rhombohedral AuAgCl6 (gold silver chloride) (space group R-3), (0001) plane strained biaxially by -1% by DFT (LDA) → lowest optical phonon at the zone centre (negative if imaginary) 52.72 cm⁻¹
B2 FeSi, (111) plane strained biaxially by -1% by DFT-PBEsol → lowest optical phonon at the zone centre (negative if imaginary) 302.8 cm⁻¹
monoclinic Zn-Cu-Ag compound ZnCuAg4 (space group C2/m) by DFT-HSE06 → lowest optical phonon at the zone centre (negative if imaginary) 55.82 cm⁻¹
MgYAuGa (space group F-43m), +2% uniaxial strain along [110] by MACE-MPA-0 (machine-learned potential) → lowest optical phonon at the zone centre (negative if imaginary) 72.73 cm⁻¹
SnPbGe3Si3 (space group Pm), +0.8% biaxial strain in the (001) plane by DFT-PBEsol → lowest optical phonon at the zone centre (negative if imaginary) 37.25 cm⁻¹
cubic W-Al compound WAl (space group Fd-3m) by EAM (force field) → lowest optical phonon at the zone centre (negative if imaginary) 129.4 cm⁻¹
monoclinic Sb2Ti4O11 (space group C2/m) by CAM-B3LYP → lowest optical phonon at the zone centre (negative if imaginary) -185.6 cm⁻¹
orthorhombic TaNb2N (tantalum niobium nitride) (space group Cmmm), fixed TaCr2N cell by DFT-HSE06 → lowest optical phonon at the zone centre (negative if imaginary) 167.3 cm⁻¹
L21 TaNi2Al by WC → lowest optical phonon at the zone centre (negative if imaginary) 120.5 cm⁻¹
rock-salt InAs, (001) plane strained biaxially by +2% by DFT-PBEsol → lowest optical phonon at the zone centre (negative if imaginary) 92.80 cm⁻¹
monoclinic HfNbSe4 (hafnium niobium selenide) (space group P2/m) by r²SCAN+D3(BJ) → lowest optical phonon at the zone centre (negative if imaginary) 79.58 cm⁻¹
rhombohedral BiGaF6 (bismuth gallium fluoride) (space group R-3) by DFT-PBEsol → lowest optical phonon at the zone centre (negative if imaginary) 101.0 cm⁻¹
tetragonal Cs2HgSiSe4 (space group I-42m) by PBEsol+D3 → lowest optical phonon at the zone centre (negative if imaginary) 36.10 cm⁻¹
rhombohedral InGa3AlSb5 (indium gallium aluminum antimonide) (space group R3m), (0001) plane strained biaxially by +2% by GAM → lowest optical phonon at the zone centre (negative if imaginary) 29.86 cm⁻¹
tetragonal Pd-Au-Al compound Pd2Au2Al (space group I4/mmm) by DFT-PBEsol → lowest optical phonon at the zone centre (negative if imaginary) 70.83 cm⁻¹, resistivity from phonons at 300 K (in the basal plane) 5.991 μΩ cm, resistivity from phonons at 300 K (along c) 6.428 μΩ cm, electron-phonon coupling constant λ 0.228, electrons' mean free path at 300 K 20.73 nm
AlSbF6 (space group C2/m) by DFT-r2SCAN → lowest optical phonon at the zone centre (negative if imaginary) -49.19 cm⁻¹, mean electronic relative permittivity 2.377, long-wavelength refractive index (mean over directions) 1.542
rhombohedral Al6GaP4As3 (space group R3m) by SevenNet-l3i5 (machine-learned potential) → lowest optical phonon at the zone centre (negative if imaginary) 40.92 cm⁻¹
trigonal In2GaSb3 (indium gallium antimonide) (space group P3m1) by DFT-PBEsol → lowest optical phonon at the zone centre (negative if imaginary) 23.01 cm⁻¹
hexagonal Mn2N (manganese nitride) (space group P6_3/mmc), (0001) plane strained biaxially by +1.2% by HSE12s → lowest optical phonon at the zone centre (negative if imaginary) 120.2 cm⁻¹
antiperovskite Y3AlC by DFT-HSE06 (remark: doubtful: differences from other cells or methods may come from unequal k-meshes, smearings or other settings) → lowest optical phonon at the zone centre (negative if imaginary) 113.9 cm⁻¹
monoclinic CaMo2O5 (calcium molybdenum oxide) (space group P2_1/m) by PET-MAD-S 1.6 (machine-learned potential) → lowest optical phonon at the zone centre (negative if imaginary) 92.51 cm⁻¹
tetragonal Li2NaTaS4 (lithium sodium tantalum sulfide) (space group P-42m), (001) plane strained biaxially by +4.5% by r²SCAN+D3(BJ) → lowest optical phonon at the zone centre (negative if imaginary) 62.80 cm⁻¹, mean electronic relative permittivity 2.560, long-wavelength refractive index (mean over directions) 1.600, birefringence (extraordinary less ordinary index) -0.075
monoclinic LuAlTa2O8 (lutetium aluminum tantalum oxide) (space group P2/m) by DFT-PBEsol → lowest optical phonon at the zone centre (negative if imaginary) 39.87 cm⁻¹, mean electronic relative permittivity 4.931, long-wavelength refractive index (mean over directions) 2.220
rhombohedral Ca-Pt-Cu compound CaPtCu2 (space group R3m), fixed CaNiCu2 cell by PET-OMat-S (machine-learned potential) → lowest optical phonon at the zone centre (negative if imaginary) 84.26 cm⁻¹